{"formula": "Eu2STe", "sg": "Pmc21", "xc": "PBEsol", "remark": "without LO-TO splitting", "highest zone-center phonon frequency [cm⁻¹]": 243}
{"formula": "TlScS2O8", "sg": "P-3m1", "xc": "MACE-MPA-0 (machine-learned potential)", "remark": "without LO-TO splitting", "highest zone-center phonon frequency [cm⁻¹]": 1211}
{"formula": "C10H9NO2", "sg": "P21", "case": "at 1 GPa", "xc": "r2SCAN+D3(BJ)", "remark": "without LO-TO splitting", "highest zone-center phonon frequency [cm⁻¹]": 3219}
{"formula": "C2H8Cl2N4S2Zn", "sg": "P-1", "xc": "rVV10", "remark": "without LO-TO splitting", "highest zone-center phonon frequency [cm⁻¹]": 3540}
{"formula": "La2SSe2", "sg": "C2/m", "xc": "PET-MAD-S 1.6 (machine-learned potential)", "remark": "without LO-TO splitting", "highest zone-center phonon frequency [cm⁻¹]": 230}
{"formula": "Nb15Ti", "sg": "Pm-3m", "xc": "HISS", "remark": "without LO-TO splitting", "highest zone-center phonon frequency [cm⁻¹]": 219}
{"formula": "Ag2Ni5Sb", "sg": "I4/mmm", "xc": "PBEsol", "remark": "without LO-TO splitting", "highest zone-center phonon frequency [cm⁻¹]": 257}
{"formula": "PtCo4Ti3", "sg": "R-3m", "xc": "EAM (force field)", "remark": "without LO-TO splitting", "highest zone-center phonon frequency [cm⁻¹]": 287}
{"formula": "CsGeSbCl6", "sg": "P312", "xc": "MACE-MPA-0 (machine-learned potential)", "remark": "without LO-TO splitting", "highest zone-center phonon frequency [cm⁻¹]": 253}
{"formula": "ZnRhSr2N", "sg": "P4/mmm", "xc": "PBEsol", "remark": "without LO-TO splitting", "highest zone-center phonon frequency [cm⁻¹]": 758}
{"formula": "PdSrAs", "sg": "P-6m2", "xc": "AM05", "remark": "without LO-TO splitting", "highest zone-center phonon frequency [cm⁻¹]": 221}
{"formula": "InPd2Ta", "sg": "P4/mmm", "xc": "HSE12s", "remark": "without LO-TO splitting", "highest zone-center phonon frequency [cm⁻¹]": 175}